Crystal & Symmetry & Method & ΔH$_{f}$ [eV per atom] \\
\hline
Fe9(OH)27·5H2O & P1 & r²SCAN+U & -1.2 \\